[r²SCAN] Y2In2S (R-3m, no. 166), under biaxial strain of +2% in the (0001) plane, other dimensions fixed (remark: without LO-TO splitting): ω_max(Γ) = 299 cm-1
[r²SCAN] SnSiSe3 (R-3, no. 148) (remark: doubtful: it relaxed to a cell whose proportions differ from the given one's by over 8%): volume per atom = 27 Å³/atom